* TiTaSi (space group Fddd): r²SCAN C_abs/V of a small sphere in water (400–700 nm) 12 μm²/μm³, C_abs/V of a small sphere in water (700–1350 nm) 4.9 μm²/μm³
* Au6Zn6Ga (space group P6/mmm): r²SCAN width of the photon-energy range with hyperbolic dispersion 0.00 eV, average interband dielectric loss factor ε″ over the 800–2500 nm band 62
* K5Cd3F12 (space group P-62m): r²SCAN formation energy per atom -2.6 eV/atom
* Mg2Pd3P2 (space group C2/m): r²SCAN unscreened Drude plasma energy 3.78 eV, smallest principal Drude plasma energy ħω_p 2.99 eV, position of the lowest plasmon resonance 17.27 eV, quasi-static Q_LSPR (−ε1/ε2) at 633 nm 0.05, solar-weighted absorptance of an optically thick sample 47 %, T_vis of a 10 nm film 34 %
* MgCoP (space group P4/nmm): r²SCAN shear modulus 74.4 GPa, E 184 GPa, lateral contraction ratio ν 0.24, density 4.59 g/cm³, bulk modulus 116 GPa, AU 0.03
* Sr2Pd2GaAl (space group Ibam): r²SCAN ε2^inter(3 eV) 5.8, ε2^inter(5 eV) 2.9
* Rb4Y3PuSe8 (space group R-3m): r²SCAN+rVV10 shortest Y–Se bond length 2.89 Å, shortest Pu–Se bond length 2.93 Å, shortest Rb–Se bond length 3.38 Å
* cadmium arsenate (space group P2_1/c): r²SCAN O 2p electron count per atom (filled states) 5.1, mean energy of the filled oxygen 2p states measured from the valence band edge -2.27 eV